With r²SCAN+rVV10, we obtain for wurtzite AlN with La on 8.33% of the cation sites, with the dopants confined to every second basal plane (stress-free, Al44La4N48 cell, uniform polarization reversal through the layered hexagonal structure) (remark: not checked against measurements) an energy barrier for polarization reversal of 325.4 meV per formula unit, an energy difference between the reversed and initial states at fixed dopant positions of 0.0 meV per formula unit and a switched charge density along c divided by two (P$_s$) of 128.7 μC/cm².
Calculations on a defect pair of a gallium vacancy and a fluorine atom occupying a nitrogen lattice site (V$_{\mathrm{Ga}}$–F$_{\mathrm{N}}$) in alpha-gallium nitride (net spin moment: 1 μB for charge 0, 0 μB for charge -1) with r2SCAN (remark: such barriers missed their lab check, and real ones can be far lower) yield a classical electron-capture energy barrier from the crossing of the configuration-coordinate curves, initial charge 0 of 0.25 eV, a Marcus barrier for conduction-band electron capture by the 0 charge state of 0.47 eV and a Marcus barrier for hole capture in charge state -1 of 0.25 eV.
Calculations on the gas-phase ion-pair formation e⁻ + Co(allyl) → Co⁺ + allyl⁻ + e⁻ with B2GP-PLYP-D3(BJ)//ωB97X-D3(BJ) (remark: not checked against measurements) yield a thermochemical threshold at 0 K of 8.78 eV.
With HSE06//r²SCAN+rVV10, we obtain for the initially bare surface of amorphous InGaZnO$_4$ with sulfur replacing 12.0 oxygen atoms per square nanometer (1.16 nm^2 surface supercell) (remark: a rebuilt layer, which a real surface needn't reach; one patch of a glass that a learned potential made; the slab may be too thin) a surface-modification-induced change in vacuum level relative to the electrostatic potential at the slab center of 0.38 eV.